{"compound": "orthorhombic TiNbWAl9", "space_group": "Fmm2, no. 42", "method": "rev-vdW-DF2", "formation energy [eV/atom]": -0.34}
{"compound": "cubic Nb2MoRu", "space_group": "Fm-3m, no. 225", "method": "DFT-PBEsol", "phonon-limited resistivity at 300 K [μΩ cm]": 13.0}
{"compound": "tetragonal LiFeI4", "space_group": "I-4, no. 82", "method": "DFT-PBEsol", "remark": "not the ground state; without LO-TO splitting", "highest zone-center phonon frequency [cm-1]": 281}
{"compound": "trigonal Ga4P3As", "space_group": "P3m1, no. 156", "system": "(11-20) in-plane biaxial strain of -0.5%", "method": "DFT-HSE06", "theoretical smallest direct gap [eV]": 1.783}
{"compound": "Cu2GeS2Te", "space_group": "Imm2", "system": "at 12 GPa", "method": "DFT-r2SCAN", "volume [Å³/atom]": 18.4}
{"compound": "trigonal VMoC", "space_group": "P31m, no. 157", "method": "DFT-PBEsol", "remark": "without LO-TO splitting", "highest zone-center phonon frequency [cm-1]": 721}
{"compound": "NaCl-type strontium oxide", "system": "uniaxial [111] strain of -0.8%", "method": "DFT-PBEsol", "lowest optical phonon at the zone centre (negative if imaginary) [cm⁻¹]": 207.6, "mean electronic relative permittivity": 3.888, "long-wavelength refractive index (mean over directions)": 1.972, "birefringence (extraordinary less ordinary index)": -0.004, "experiment": "unstrained SrO (rock salt, Fm-3m): electronic permittivity = 3.3; unstrained SrO (rock-salt, Fm-3m): refractive index = 1.87 (at 589 nm)"}
{"compound": "rhombohedral TlO3Cl", "space_group": "R3m, no. 160", "method": "DFT-PBEsol", "volume [Å³/atom]": 16.8}
{"compound": "W2SiGe3", "space_group": "C2", "system": "on the lattice of Ti2SiGe3", "method": "WC", "density of states within about 0.2 eV of the Fermi level [states/eV per atom]": 0.379}
{"compound": "rhombohedral In3Al2P2Sb3", "space_group": "R3m, no. 160", "system": "(0001) in-plane biaxial strain of -3%", "method": "SevenNet-0 (machine-learned potential)", "lowest optical phonon at the zone centre (negative if imaginary) [cm⁻¹]": 24.40}
{"compound": "anti-ThCr2Si2-type La2BiO2", "system": "(001) in-plane biaxial strain of -1.6%", "method": "DFT-PBEsol", "lowest optical phonon at the zone centre (negative if imaginary) [cm⁻¹]": 64.40}
{"compound": "BiAsSe3", "space_group": "R3m", "method": "BLYP+D3(BJ)", "volume [Å³/atom]": 25.6}